The (010) surface of O₇Ti₂V₂ (No. 2) (10.0 Å thick film) was studied in HSEsol, where its IP equals 6.90 eV.
Within HSE, ordered ZnSe₀.₅Te₀.₅ (No. 8) is found to have a minimum nearest-neighbour distance of 2.466 angstrom.
Within r2SCAN+rVV10, Ag₆Mn₆Na₆STe₁₁ (No. 157) (remark: not the ground state) is found to have a largest atomic spin magnetic moment of 4.556 Bohr magnetons.
As₂BeGe (No. 122) was studied in DFT-LDA, where its electron band mass equals 0.31 mₑ.
C₂N₄Si (No. 224) was studied in DFT-LDA, where its calculated band gap equals 4.25 eV.
A thin film exposing the (100) face of HfN₄Sc₅ (~13 Å thick, indexed on the ordered crystal's axes) was studied in v2-sregTM, where its WF equals 2.76 eV.
Within DFT-LDA, the (110) surface of Al₂Cu₄ScTi (No. 141) (10.7 Å thick film) (remark: doubtful: it includes the strain energy of another functional's geometry) is found to have a surface formation energy of 2.20 J m-2.
Within HSE, Br₂CaHg (No. 166) is found to have an electron band mass of 0.45 mₑ.
The (010) surface of Mo₆NbV₂W₃ (No. 65) (9.4 Å thick film) was studied in GGA-PBEsol, where its WF equals 4.24 eV.
The (100) surface of IrNiO₆Sr₂ (No. 87) (5.5 Å thick film) was studied in r2SCAN+rVV10, where its IP equals 5.05 eV.
Within PET-OMat-S (machine-learned potential), HfRhSi (Pnma) is found to have a formation enthalpy of -1.08 eV per atom.
Within HSE, the (100) surface of Cu5In (Cmmm) (7.6 Å film) (remark: doubtful: it includes the strain energy of another functional's geometry) is found to have a surface formation energy of 1.18 J m-2.
Within HSE, a neutral scandium vacancy (V_Sc) in In₄LaScY₂ (No. 166) (32 atoms per supercell) is found to have a density of states within about 0.4 eV of the Fermi energy of 0.498 states/eV per atom.
FH₇Lu₈O₈ (No. 160) was studied in SevenNet-l3i5 (machine-learned potential), where its B_0 equals 124 GPa.
Within r²SCAN, the (100) surface of VMoRu (P4/nmm) (12.1 Å film) is found to have an average nearest-neighbor distance of 2.476 angstrom, a film thickness (nucleus to nucleus) of 10.51 angstrom and a minimum nearest-neighbour distance of 2.280 angstrom.
Within MS-B86bl, the (100) surface of AuFe₂Rh (No. 139) (3.8 Å thick film) is found to have a WF of 4.57 eV.
The (001) surface of OZn₂Zr₃ (No. 213) (5.4 Å thick film) was studied in r²SCAN, where its surface formation energy equals 1.81 J m-2.
The (001) surface of O₃SrTc (No. 12) (8.2 Å thick film) was studied in HSE, where its calculated minimum direct band gap equals 0.552 eV.
Within HSE, a neutral Cu vacancy in Cu2Cr3SbS8 (R-3m) (28-atom cell) is found to have a density of states within about 0.4 eV of the Fermi energy of 0.227 states/eV per atom, a spin polarization near the Fermi level of 53.14 %, a total magnetic moment per cell of 17.07 Bohr magnetons and a largest atomic spin magnetic moment of 2.962 Bohr magnetons.
Within vdW-DF-cx, a thin film exposing the (110) face of Cu₂La (approximately 13 Å thick, with Ge on the outermost Cu sites) is found to have a WF of 3.37 eV.
Within r²SCAN, Se substituting for S in TiCu3S4 (P-43m) (1 in 16) is found to have a substitution energy of 0.23 eV.
Within DFT-LDA, a selenium-on-oxygen substitution (Se_O) (site 7 of 9) in delta-strontium metasilicate (sublattice concentration 1/18) is found to have a calculated largest spacing between adjacent energy levels near the Fermi level of 3.970 eV and a calculated gap between the highest occupied and lowest unoccupied levels of 3.970 eV.
Within MACE-MPA-0 (machine-learned potential), a neutral germanium interstitial (Geᵢ) in Ca₃Ge₃Pd (No. 63) (28-atom supercell, referenced to the pure elements) is found to have a defect formation energy of 1.01 eV.
Within r²SCAN, the (001) surface of FeAl3 (P42/mnm) (15.7 Å film) is found to have a calculated minimum direct band gap of 0.253 eV.
Within GGA-PBEsol, MnNi₃ (No. 139) (remark: not the ground state) is found to have a density of states within about 0.2 eV of the Fermi energy of 1.740 states/eV per atom, an average Fermi velocity of 1.580 10⁵ m/s and a largest atomic spin magnetic moment of 2.769 Bohr magnetons. Measurements on MnNi3 (Cu3Au type, ordered, Pm-3m) find an ordered moment of 3.18 μB (for Mn, 298 K, neutron diffraction).
InMg₂Ru (No. 194) was studied in r²SCAN, where its a-axis length equals 4.621 angstrom, its unit-cell edge length c equals 8.352 angstrom, its volumetric mass density equals 5.687 g/cm³, its average nearest-neighbor distance equals 2.698 angstrom and its minimum nearest-neighbour distance equals 2.668 angstrom.
Within r2SCAN+rVV10, an atomically thin sheet of S₄SnZr (No. 12) (1-layer) is found to have a hole eff. mass (directional harmonic avg.) of 0.378 mₑ.
Nb₂PdSe₂Te₄ (No. 8) was studied in HISS, where its density of states within about 0.4 eV of the Fermi energy equals 0.166 states/eV per atom.
The (110) surface of Al₃Rh₂Ti (No. 123) (6.2 Å thick film) was studied in GGA-PBEsol, where its surface formation energy equals 2.04 J m-2.
A tantalum-on-niobium substitution (Ta_Nb) in Ir₂NbRh (No. 123) (Ta doping level: 12.5%) was studied in r²SCAN, where its density of states within about 0.4 eV of the Fermi energy equals 0.426 states/eV per atom.
An antimony-on-tellurium substitution (Sb_Te) (site 2 of 3) in ordered ZnS₀.₅Te₀.₅ (No. 8) (sublattice concentration 1/9) was studied in r²SCAN, where its calculated largest spacing between adjacent energy levels near the Fermi level equals 0.379 eV and its calculated gap between the highest occupied and lowest unoccupied levels equals 0.000 eV. When undoped ZnS0.5Te0.5 (alloy) is measured, the band gap is 2.36 eV.
A rhenium-on-aluminum substitution (Re_Al) (4-fold site) in θ-aluminum oxide (Re doping level: 4.17%) was studied in HSE12, where its calculated largest spacing between adjacent energy levels near the Fermi level equals 3.613 eV, its calculated gap between the highest occupied and lowest unoccupied levels equals 3.613 eV, its total magnetic moment per cell equals 2 Bohr magnetons and its largest atomic spin magnetic moment equals 1.102 Bohr magnetons. As measured, undoped Al2O3 (θ, C2/m) has a band gap of 7.4 eV.